Experimentally, CuSCN (R3m) has an optical gap of 3.6 eV (β, p-type, absorption edge at 345 nm, diffuse reflectance). At the hybrid DFT (HSE06) level, 3R β-CuSCN shows a computed band gap of 3.4 eV.

At the r2SCAN+rVV10 level, Zn12Sb2S15 (Cm) shows an energy of formation of -0.8 eV per atom.

According to DFT (r2SCAN), YOs2Si2 (I4/mmm) has a phonon-limited resistivity at 300 K along the best direction in r2SCAN of 14.22 μΩ cm, a ratio of the highest to the lowest resistivity by direction in r2SCAN of 1.43, a phonon-limited resistivity at 77 K by Ziman's formula in r2SCAN of 2.75 μΩ cm, a rise of the phonon-limited resistivity with temperature at 300 K of 0.374 % per K, a Drude lifetime of the electrons at 300 K in r2SCAN of 12.0 fs and a plasma energy in r2SCAN of 4.78 eV.

According to DFT (r2SCAN), Pt3In (I4/mmm) has a resistivity at 300 K of 18 μΩ cm.

According to r2SCAN+U, NiCoTi2O6 (R3) has an energy of formation of -2.5 eV per atom.

At the optB86b-vdW level, Bi2InAlSe6 (Cm) shows a density of 5.99 g/cm³ and an energy above competing phases of 74 meV/atom.

According to DFT (r2SCAN), Be2BrF3 (C2) has a net moment of 0.0 μB per atom.

According to strained cells' stresses (r2SCAN+rVV10), Au2S (Pbcm) (temperature: 300, carriers: holes, doping: 19) has a longitudinal modulus, as AMSET was given it of 59 GPa.